Formula & Space group & System & Functional & Result \\
\hline
IrLiSe2 & No. 166 & - & HSE06 & calculated E_g (direct) 1.87 eV \\
AgCsSe & No. 63 & (100) surface & r2SCAN+rVV10 & ionisation energy 4.46 eV \\